zinc-blende CdTe in F-43m, As on Te's site next to a vacancy of Cd by DFT-HSE06 (remark: As_Te–v_Cd(+3) can rearrange into a lower defect; As_Te–v_Cd can rearrange into a lower defect; the host may rearrange around As_Te(+1)) -> complex binding energy (positive if bound) for Fermi energy at the valence band edge 2.39 eV
silicon disulfide in P21/c, no. 14, S on the Si site (SSi) by r2SCAN+rVV10 with HSE06 band edges -> number of unpaired electrons per defect of charge +2 0.00, number of unpaired electrons per defect of charge +1 1, number of unpaired electrons per defect of charge 0 0.00, number of unpaired electrons per defect of charge -1 1, number of unpaired electrons per defect of charge -2 0.00
Mg6Pd in Cmcm, no. 63, (111) slab, Mg-terminated, with Mg and Mg beneath by DFT-r2SCAN -> work function φ 3.77 eV
Ba4NS in C2/m, no. 12 by r2SCAN+rVV10 -> exfoliation energy per unit area 47.4 meV/Å², exfoliation energy per atom 247 meV per atom, interlayer binding energy for an energetically more favourable stacking 48.7 meV/Å², monolayer DOS at EF 0.86 per eV per atom, monolayer WF 2.92 eV
indium(III) phosphide, H interstitial (H_i), at the chemical potential limit most favorable to the defect by r2SCAN+rVV10 with HSE06 band edges (remark: further charges may be stable) -> defect formation energy of the -1 charge state for EF at the valence band edge 3.31 eV
TlSbP2S6 in P21, no. 4, S monovacancy (VS), crystallographic site 2a located at 0.09, 0.7, 0.23 by DFT-HSE06 (remark: further charges may be stable) -> charge-state transition level (2+/0) referenced to the VBM 0.66 eV, charge-state transition level (2+/0) under the CBM 1.97 eV, charge-state transition level (0/1-) referenced to the VBM 2.20 eV, charge-state transition level (0/1-) under the CBM 0.44 eV, charge-state transition level (1-/2-) referenced to the VBM 2.23 eV, charge-state transition level (1-/2-) under the CBM 0.40 eV
double perovskite Sr2DyNbO6, Zr on the Dy site (ZrDy) by DD-RSH-CAM (remark: further charges may be stable; 4f levels left out) -> charge-state transition level (1+/0) referenced to the VBM 5.25 eV, charge-state transition level (1+/0) under the CBM 0.91 eV, charge-state transition level (0/1-) referenced to the VBM 5.91 eV, charge-state transition level (0/1-) under the CBM 0.25 eV
tungsten dioxydichloride in Pmc21, no. 26, O monovacancy (VO), 2a site at x = 0, y = 0.01, z = 0.23, in equilibrium with the competing phases the host would decompose into by r2SCAN+rVV10 with HSE06 band edges (remark: further charges may be stable) -> formation energy with the Fermi level at midgap -0.22 eV